an interstitial N2 molecule in amorphous Ga2O3, mean over sites beside voids | DD-PBE0 + transition-state theory with r2SCAN prefactors (remark: a learned potential made the glass; not checked against measurements; a lower hop is often missed; one hop doesn't show how mobile it is) | log10 of the hop frequency (s⁻¹) of N$_2$ over its lowest migration barrier at 100 °C, q = 0: -27.3 | log10 of the hop frequency (s⁻¹) of N$_2$ over its lowest migration barrier at 250 °C, q = 0: -16.0 | log10 of the hop frequency (s⁻¹) of N$_2$ over its lowest migration barrier at 400 °C, q = 0: -9.7
wurtzite AlN (space group P63mc), Ir on Al's site, charge -1, 3 unpaired electrons, no free-carrier scattering, 1e20 defects/cm³, averaged over directions | r2SCAN + T-matrix and Boltzmann transport (remark: this method missed its lab check on dopants that give free carriers; the defect's scattering is probably a little low; leaves out scattering by the defect's spin or reorientation) | κ$_L$ (300 K, defect IFC perturbation only): 162 W m-1 K-1
monoclinic HfO$_2$, Ag$_\text{i}$, charge 0, spin 1/2, about C1 symmetry | PBEsol on HSE06 geometries (remark: this charge is never the stable one) | total spin population on the Ag atoms: 0.21 electrons | total spin population on the Hf atoms: 0.38 electrons | total spin population on the O atoms: 0.41 electrons
zircon-type ZrSiO$_4$, H$_\text{i}$, net spin 0 μB at charge +1 and 1 μB at charge 0 | HISS (remark: one charge is never the lowest (negative U); this method missed its lab check) | E(+/0) - E$_{VBM}$: 6.38 eV | E$_{CBM}$ - E(+/0): 1.04 eV
Si vacancy with added 3 H near the interface of SiO$_2$ on Si$_{0.75}$Ge$_{0.25}$(001) strained to Si, 3.5 Å into the Si0.75Ge0.25 from interface 1 | DFT (r2SCAN) (remark: one site in one model; a nearby site is lower; a lower state of another sort isn't counted; includes a wider rearrangement of the stack; not checked against measurements) | binding energy of 3 H relative to free atoms (positive = bound), in charge state 0 before and after: 9.13 eV | binding energy of 3 H relative to free atoms (positive = bound), in charge state -1 before and after: 9.02 eV | binding energy vs. 3 free H atoms (bound if > 0), Fermi energy at the valence-band maximum of Si$_{0.75}$Ge$_{0.25}$: 9.13 eV | binding energy of 3 H atoms with respect to free atoms, positive for bound, Fermi level at the middle of the Si$_{0.75}$Ge$_{0.25}$ band gap: 9.08 eV
WS$_2$ (2H polytype, P63/mmc) containing 7.7×10²⁰ Hf atoms per cm³ on 4.17% of its W lattice sites, bulk layered crystal, periodic array of neutral dopants, at the undoped r2SCAN+rVV10 lattice, site symmetry -6m2 | r2SCAN+rVV10 (remark: not checked against measurements) | mean radius R$_1$ of the first coordination shell of Hf: 2.489 angstrom | distance of Hf from the ideal lattice position: 0.00 angstrom | mean undoped-host bond length at the substitution site: 2.409 angstrom
amorphous Ga-Zn oxide (Ga:Zn = 5:1), O atom (bonded to 1 Ga and 2 Zn; 2.73 Å from the defect) at interstitial H (charge -1; as H on metal; nearest metals Ga at 1.6 Å, Zn at 2.0 Å, Ga at 3.1 Å, Zn at 3.1 Å and Zn at 3.2 Å) | LAK on r2SCAN geometries (remark: such values missed their lab check; a learned potential made the glass; usually not the lowest form at this charge; includes a lasting rearrangement of the glass) | ¹⁷O quadrupolar coupling constant C_Q: 5.19 MHz
single lead atom on the TiN(111) surface capped by a full NH monolayer at the lattice sites of the next nitrogen layer | transition-state theory on RPBE with r2SCAN+rVV10's prefactor (remark: the same calculation in r2SCAN+rVV10 missed its lab check on barriers; an idealized termination) | hopping rate per path in the easiest direction at 25 °C: 1.4e+07 s⁻¹ | hopping rate per path in the easiest direction at 100 °C: 1.7e+08 s⁻¹ | hopping rate per path in the easiest direction at 250 °C: 3.1e+09 s⁻¹ | hopping rate per path in the easiest direction at 400 °C: 1.6e+10 s⁻¹
reaction Cu(hfac)2(g) + CH3CH(CH3)OH(g) → Cu(s) + 2 Hhfac(g) + CH3C(CH3)O(g), Hhfac: hexafluoroacetylacetone (enol), hfac: hexafluoroacetylacetonate | ωB97M-V with measured sublimation enthalpies (remark: this method missed its lab check) | ΔH$_r$ at 298 K: -0.06 eV
substitutional Sn impurity at a lattice site 0.3 Å beneath the (10$\bar{1}$1) surface of Ru | rev-vdW-DF2 | Δz of Sn from the topmost clean-surface atoms (positive outward): 0.35 angstrom | distance of Sn from the ideal lattice position: 0.65 angstrom | closest tin–ruthenium contact distance: 2.67 angstrom | QTAIM charge of Sn: 0.39 e | largest host-lattice atomic displacement u$_{max}$: 0.10 angstrom
CH$_3$CHCH$_2$* on ScSi(010) (Sc/Si termination, cell with c < a < b) | rev-vdW-DF2 (remark: this method missed its lab check on binding energies) | harmonic free energy of adsorption at 10 Pa and 200 °C: 0.42 eV | harmonic free energy of adsorption at 10 Pa and 300 °C: 0.68 eV | harmonic free energy of adsorption at 10 Pa and 400 °C: 0.94 eV
GeO$_2$ with an amorphous structure, one triplet O2 molecule, at one cell's lowest site, centred 3.07 Å from the nearest atom of the undisturbed glass, closest contact O to O 2.93 Å | r2SCAN on r2SCAN+rVV10 geometries (remark: not checked against measurements; a learned potential made the glass; the search can miss sites where the gas takes an electron or reacts) | solution energy (relative to the free gas, negative if bound): -0.08 eV
5-coordinated surface site of ScF$_3$ (100), ligand transfer F* + SOCl2 → Cl* + SOFCl, which hands Cl to a top Sc atom (originally bonded to 5 F), 1.62 nm² cell | RPBE//r2SCAN+rVV10 (remark: r2SCAN+rVV10 missed its lab check on barriers; a lower path may exist) | intrinsic activation energy (relative to the adsorbed reactant): 1.09 eV | energy of the TS referenced to the separated reactants: 0.75 eV | E$_{TS}$ − E$_{products}$(ads): 0.03 eV | overall activation energy with desorption included, taken as the largest climb from any state to a later one: 1.09 eV
loss of one H atom from adsorbed CCOH to the Al/Ru-terminated RuAl(110) surface, leaving CCO* and H* | RPBE//rev-vdW-DF2 | activation energy from the adsorbed reactant: 1.04 eV
low-k OSG Si-O scission by HF$_2$⁻(aq) with NH$_4$⁺(aq) (cluster model Si(CH$_3$)$_2$(OH)-OSi(OH)$_3$), 3 further explicit waters, etchant at 1 mol/L, its parts already together, associative path | LC-ωPBE-D3(BJ)/SMD//B3LYP-D4 (remark: this method missed its lab check) | Gibbs free energy barrier at 25 °C (largest rise from the reactants or any preceding minimum): 73.0 kJ mol⁻¹ | log10 of the reaction rate per bond in 1/s from the Eyring equation at 25 °C with the preassociated etchant complex at 1 M: 0.0
hydroxylated α-Al$_2$O$_3$(0001), with 15.3 bridging OH per nm², reaction O-H* + O-Zr(OH)3* → (O)2Zr(OH)2* + H2O (condensation; following O-H* + ZrCl4 → O-ZrCl3* + HCl and then O-ZrCl3* + H2O → O-ZrCl2(OH)* + HCl and then O-ZrCl2(OH)* + H2O → O-ZrCl(OH)2* + HCl and then O-ZrCl(OH)2* + H2O → O-Zr(OH)3* + HCl; the grafted Zr is bonded to one O and two OH of the surface), 1.37 nm² cell | RPBE//r2SCAN+rVV10 (remark: not checked against measurements) | activation energy E$_a$: 0.75 eV | transition-state energy relative to the adsorbed products: 0.41 eV | effective barrier with desorption included (largest climb from any state to a later one along the reaction path): 0.81 eV
CH$_2$CH$_2$I on CH$_2$CHCH$_2$-precovered Ir(111) (2.9 CH$_2$CHCH$_2$/nm²), 1.03 nm² cell | rev-vdW-DF2 (remark: the layer rearranges into a higher form than its reference, and a lower one may exist) | net QTAIM charge on the adsorbate: 0.08 e | Δφ on adsorption: -0.04 eV | largest harmonic frequency of the adsorbed species: 3033 cm-1
the aqueous equilibrium [Sc(H2PO4)(H2O)5]²⁺ ⇌ [Sc(HPO4)(H2O)5]⁺ + H⁺, ligand, in any protonation state: phosphate | ωB97M-V/SMD//B3LYP-D4 with 12 explicit outer waters (remark: this method missed its lab check; the method's mean absolute error on like measurements is 1.6 log units) | acidity constant pK_a at 25 °C: 1.3 | standard Gibbs free energy of reaction at 25 °C: 7.2 kJ mol⁻¹
SiH$_3$SiHSiH$_3$ on Mo$_3$Si(110) with Si termination and an Br precoverage of 7.4 per nm², 1.35 nm² cell | optB88-vdW//rev-vdW-DF2 (remark: the same calculation in rev-vdW-DF2 missed its lab check on clean surfaces; the layer rearranges into a higher form than its reference, and a lower one may exist; an adsorbate has partly split) | change in adsorbate binding energy from the clean surface (positive = weakened, negative = strengthened): 2.50 eV
amorphous In-Ga-Zn-O (In:Ga:Zn = 2:3:1), In atom (neighbours O at 2.02, 2.09, 2.10, 2.11 and 2.48 Å; nearest metal Ga at 3.13 Å; 5.6 Å from the defect) at an O vacancy holding one H (charge 0; as H on metal; the missing O was bonded to 1 In, 2 Ga and 1 Zn; nearest metals Ga at 1.9 Å, Zn at 2.1 Å, Ga at 2.5 Å, In at 2.7 Å and Ga at 3.3 Å) | DFT (r2SCAN) (remark: a learned potential made the glass; it may ionize in a larger cell; this form is never the stable one in HSE06) | s-orbital spin population in the atom's PAW sphere: 0.007 electrons | spin-up minus spin-down p occupancy of the atom's PAW sphere: 0.003 electrons | on-site d spin population (PAW sphere): 0.001 electrons
Nb$_2$O$_5$ with an amorphous structure, one N2 molecule | transition-state theory on PBE0-D3(BJ) on r2SCAN+rVV10 geometries (remark: not checked against measurements; a learned potential made the glass; uncertain by an order of magnitude or more; a real film may be far more permeable; in some cells a lower path may be missing) | 5-cell median of log₁₀ permeability at 25 °C in the dilute limit, with permeability in mol·m/(m²·s·Pa): -50.7 | 5-cell median of log₁₀ permeability at 200 °C in the dilute limit, with permeability in mol·m/(m²·s·Pa): -37.7 | 5-cell median of log₁₀ permeability at 400 °C in the dilute limit, with permeability in mol·m/(m²·s·Pa): -31.1
diffusion of the pair of substitutional Sn and a vacancy on Cu sites along the (112)[1-10] symmetric tilt grain boundary in θ-CuAl2 | DFT (r2SCAN) (remark: not checked against measurements; the defect's lowest form includes an antisite, and might come apart; a path might leave an antisite behind; a lower path may exist) | E$_m$ along [1$\bar{1}$0]: 2.20 eV | E$_m$ along [11$\bar{1}$]: 2.20 eV | migration barrier along the easiest direction, referenced to bulk: 0.88 eV | migration barrier in the easiest direction minus the bulk's, plus the segregation energy: 0.13 eV
fluorinated ($\bar{1}$11) surface of monoclinic HfO$_2$ with 18.3 F atoms per nm², reaction Hf* + F* + SiH4(g) → HfH* + SiH3F(g) at a top Hf atom (originally bonded to 6 F; already out on the surface, 6.3 Å from its lattice site), in a rebuilt form of the surface, 1.31 nm² cell | HSE06-D3(BJ)//r2SCAN+rVV10 (remark: not checked against measurements; the surface has many rebuilt forms, and lower ones may exist; the surface is metastable, as it has a lower form) | energy change on ligand uptake: 1.09 eV
TiF$_4$ on aluminum-terminated γ-TiAl(110) with a pre-existing fluorine coverage of 17.5 atoms per nm², 1.37 nm² cell | r2SCAN+rVV10//rev-vdW-DF2 (remark: the same calculation in rev-vdW-DF2 missed its lab check on clean surfaces; the surface itself rearranges; the layer rearranges into a lower form than its reference; an adsorbed state may be short-lived; the layer has a lower arrangement that the search missed; the search may have missed a lower arrangement of the layer; may include a further rebuilding of the surface; the slab's lower magnetic state isn't used) | ΔE$_{ads}$ (negative for stable adsorption): -0.44 eV
Al$_3$Sc (space group Pm$\bar{3}$m, No. 221), L12 structure, in biaxial tension in (100), equal strains in the plane, free along its normal | DFT (r2SCAN) | lowest normal-mode frequency of a small supercell at biaxial strain ε = 6% (centre-of-mass translations omitted, negative for an unstable mode): 3.03 THz | lowest normal-mode frequency of a small supercell at biaxial strain ε = 8% (centre-of-mass translations omitted, negative for an unstable mode): 2.18 THz
elementary step CHCHCHCHCH* → CHCHCH* + C$_2$H$_2$* on CoSi$_2$(110) with mixed Co/Si termination | harmonic transition-state theory on RPBE//rev-vdW-DF2 | log10 of the forward rate constant in s⁻¹ at 200 °C: 3.0 | log10 of the forward rate constant in s⁻¹ at 300 °C: 4.7 | log10 of the forward rate constant in s⁻¹ at 400 °C: 5.9 | log10 of the reverse reaction rate per site in s⁻¹ at unit coverages and 300 °C: -2.7
clean Mo(110), band of the in-plane vibration of H bonded to three Mo (the 2nd highest in wavenumber of 3 such; 3 modes per cell) at the reacting site after the step SiH2* → SiH* + H* (earlier: SiH4 dissociates at its bond to H, then the fragment gives H to the face), 1.1 nm² cell | DFT (PBEsol) (remark: such values missed their lab check in r2SCAN+rVV10; the product may have lower forms) | intensity-weighted mean harmonic frequency: 846 cm-1
HfSiO4 (space group I41/amd), Si on Hf's site next to a vacancy of O, charge -2, C1 symmetry, atom: the defect's Si, with 3 O as neighbours | RPBE at r2SCAN's lattice | Einstein frequency along the stiffest axis (all other atoms fixed): 281 cm-1
gaseous Si(NMe2)(OMe)2, name: (dimethylamido)dimethoxosilicon | G0W0@ωB97X-D3(BJ)//ωB97X-D3(BJ) (remark: not checked against measurements) | binding energy of occupied level 13, counted from the highest, with levels of like energy grouped: 15.2 eV | binding energy of occupied level 14, counted from the highest, with levels of like energy grouped: 15.5 eV | binding energy of occupied level 15, counted from the highest, with levels of like energy grouped: 15.7 eV | binding energy of occupied level 16, counted from the highest, with levels of like energy grouped: 16.3 eV | binding energy of occupied level 17, counted from the highest, with levels of like energy grouped: 16.4 eV | binding energy of occupied level 18, counted from the highest, with levels of like energy grouped: 17.7 eV
ordered GeSe$_{0.25}$S$_{0.75}$ (space group P$\bar{1}$, No. 2), I$_\text{Se}$, an ordered alloy | r2SCAN+rVV10 | iodine Bader net charge at a total defect charge of +1: -0.32 e
4H-SiC (space group P63mc), B on Si's site next to Mg on Si's site, 4H polytype, charge -1, spin 1, on the quasi-cubic site of Si and the quasi-cubic site of Si, about C1 symmetry, nucleus: Si with 4 C at 1.87 to 1.91 Å, 1.89 Å from the atom with the most spin | PBEsol on HSE06 geometries (remark: the ground state is unsure; the isotropic part lacks core polarization) | isotropic hyperfine constant a(²⁹Si): 10.6 MHz | ²⁹Si dipolar hyperfine coupling T (A∥ = a$_{iso}$ + 2T): -0.38 MHz
the aqueous oxidation of the Si-C bond of Si(OH)F2-CH2SiH3 (a cluster model of SiC or SiCO) by H2O2, 3 further explicit waters, etchant at 1 mol/L, multistep oxidation | LC-ωPBE-D3(BJ)/SMD//B3LYP-D4 (remark: this method missed its lab check; the change with temperature is unreliable) | base-10 logarithm of the per-bond Eyring rate in s⁻¹ at 80 °C and an etchant concentration of 1 mol L⁻¹: -12.2